r²SCAN gives Re_Mn in monoclinic Co2FeMnNi4 (space group C2/m, #12) (substituted fraction x = 1/4) (remark: doubtful: it includes the strain energy of another functional's geometry) a ΔE_sub of 0.85 eV.

HSE06+D3(BJ) predicts that Pb_Sb (next to 4 Se and 2 Te) in triclinic Bi4Sb2Se4Te5 (space group P1, #1) (substituted fraction x = 1/4) has a ΔE_sub of -0.28 eV.

PET-OMAD-S (machine-learned potential) gives In substituting for Pd in PdAu3Ag5Sn3 (space group P3m1) (1 in 4) a ΔE_sub of 0.03 eV.

LDA predicts that Sb_Ca in sodalite-type Al6Ca4O13 (substituted fraction x = 1/8) (remark: doubtful: it includes the strain energy of another functional's geometry) has a ΔE_sub of 6.30 eV.

LDA predicts that Ga substituting for B (next to 1 C) in B6C (space group R-3m) (1 in 48) (remark: doubtful: it includes the strain energy of another functional's geometry) has a ΔE_sub of 3.53 eV.

LDA gives Mo_Ti (14-fold site) in orthorhombic CSiTi3 (space group Cmcm, #63) (substituted fraction x = 1/18) (remark: doubtful: it includes the strain energy of another functional's geometry) a ΔE_sub of 0.48 eV.

PET-OMAD-S (machine-learned potential) predicts that a vanadium atom occupying a Ti lattice site in tetragonal RuTi2 (space group I4/mmm, #139) (substituted fraction x = 1/18) has a ΔE_sub of 0.25 eV.

optB88-vdW gives Se_Sb in orthorhombic AsCdSbSr2 (space group Cmc21, #36) (substituted fraction x = 1/6) (remark: doubtful: it includes the strain energy of another functional's geometry) a ΔE_sub of -0.80 eV.

PET-OMat-S (machine-learned potential) gives a vanadium atom occupying a W lattice site in tetragonal GeSi3TaW (space group P4mm, #99) (substituted fraction x = 1/4) a ΔE_sub of -0.32 eV.

GAM predicts that Mn_Co in tetragonal AlCo2U2 (space group P4/mbm, #127) (substituted fraction x = 1/12) (remark: doubtful: it includes the strain energy of another functional's geometry) has a ΔE_sub of 0.64 eV.

MS1 gives P_Ge in monoclinic GeSi7 (space group C2/m, #12) (substituted fraction x = 1/6) (remark: doubtful: it includes the strain energy of another functional's geometry) a ΔE_sub of 0.50 eV.

SOGGA predicts that Zr_La in orthorhombic Ga3La2SnZn4 (space group C222, #21) (substituted fraction x = 1/6) (remark: doubtful: it includes the strain energy of another functional's geometry) has a ΔE_sub of 2.01 eV.

r²SCAN gives Nb_Ti in cubic Laves phase Co2Ti (substituted fraction x = 1/8) a ΔE_sub of 0.48 eV.

r²SCAN predicts that S_O in tetragonal AgBO2 (space group I-42d, #122) (substituted fraction x = 1/16) has a ΔE_sub of 2.12 eV.

BEEF-vdW gives Cl_Te in monoclinic Cu2GeHgSe2Te2 (space group C2, #5) (substituted fraction x = 1/8) (remark: doubtful: it includes the strain energy of another functional's geometry) a ΔE_sub of -0.34 eV.

HSE06 predicts that Pb substituting for Al (site 4 of 5) in Pt3NiAl5 (space group P3m1) (1 in 20) (remark: doubtful: it includes the strain energy of another functional's geometry) has a ΔE_sub of 1.66 eV.